Simulation summary

Compound  Space group  System  Functional  Remark  Uniaxial stress (+ tensile, − compressive) [GPa]
tetragonal perovskite NbKO3  -  -4.5% strain along the [001] axis, no transverse cell relaxation  DFT-PBEsol  doubtful: two programs disagree under PBEsol  -13.24
orthorhombic MnIr2 intermetallic  No. 65  uniaxial [010] strain of +2.4%  DFT-r2SCAN  doubtful: two programs disagree under PBEsol  6.942
rhombohedral La2MgGeO6  No. 148  uniaxial [11-20] strain of +1%  DFT-PBEsol  -  2.240
BaAl2O4  C2  -3.6% uniaxial strain along [001], other dimensions held  DFT-PBEsol  -  -5.323
cubic strontium aluminum iron oxide (Sr6AlFeO2)  No. 225  uniaxial [111] strain of -1%  DFT-r2SCAN  doubtful  -0.709
monoclinic LiHSe  No. 9  uniaxial [001] strain of -1.6%  MS1  doubtful: the cells may differ in a second way, such as a distortion that only some of them made, so their differences needn't come from the stated change  -0.406
α-Ge3N4  -  uniaxial [11-20] strain of +2.4%  DFT-PBEsol  -  5.654
trigonal Sn3Ti2S7Se3  No. 156  uniaxial [11-20] strain of -1.5%  rVV10  -  -1.597